Simulation summary

We ran rev-vdW-DF2 on CH2NH adsorbed on RuAl(110) exposing both Al and Ru atoms and found that its shortest C–Ru bond length between adsorbate and surface is 2.17 Å, its shortest H–Ru bond length between adsorbate and surface is 1.81 Å, its shortest N–Al bond length between adsorbate and surface is 1.95 Å, its shortest N–Ru bond length between adsorbate and surface is 2.19 Å, its d_max(C-H) within the adsorbate is 1.21 Å and its length of the C–N bond in the adsorbed state is 1.40 Å.